Task: estimate the MACE-MPA-0 (machine-learned potential) result for Pd₃NiGe₂Si₂ (Pm, monoclinic).
Answer: softest optical mode frequency at q = 0 (negative if unstable) 85.95 cm-1

Task: estimate the MACE-MPA-0 (machine-learned potential) result for LiBSe₂ (P3m1, trigonal).
Answer: softest optical mode frequency at q = 0 (negative if unstable) 76.58 cm-1

Task: estimate the DFT-PBEsol result for HfGeO₄ (Cmmm, orthorhombic).
Answer: softest optical mode frequency at q = 0 (negative if unstable) 127.9 cm-1

Task: estimate the PET-MAD-S 1.6 (machine-learned potential) result for Hf₆AlSiC₄ (P-6m2, hexagonal).
Answer: softest optical mode frequency at q = 0 (negative if unstable) 44.72 cm-1